HSE06 run on Pb8S5Se3 (Pm), Cl substituting for S (site 2 of 5), 1 in 10 finished: computed widest gap near the Fermi level = 0.655 eV, computed gap between filled and empty levels = 0.000 eV